Calculated properties

clean TiN(100) versus amorphous SiO₂ with a surface OH density of 4.1 per nm², initial uptake of bis(cyclopentadienyl)ruthenium with no inhibitor, precursor partial pressure 10 Pa by transition-state theory on r²SCAN+rVV10 (no better than guessing on published processes) (remark: this method missed its lab check on sticking probabilities; first steps on ideal surfaces, not a film's selectivity; one patch of a glass that a learned potential made; the limits are for a further step that takes 1 s or no time; the slab has a lower form; this approach missed its lab check on selectivity; uptake on TiN(100) may be too high) => lower bound on log10 of the TiN(100):SiO₂ uptake-rate ratio at 150 °C 6.5, lower bound on log10 of the TiN(100):SiO₂ uptake-rate ratio at 250 °C 4.5, lower bound on log10 of the TiN(100):SiO₂ uptake-rate ratio at 350 °C 3.1, upper bound of the log10 uptake-rate ratio of TiN(100) to SiO₂ at 150 °C 12.5, upper bound of the log10 uptake-rate ratio of TiN(100) to SiO₂ at 250 °C 9.3, upper bound of the log10 uptake-rate ratio of TiN(100) to SiO₂ at 350 °C 7.2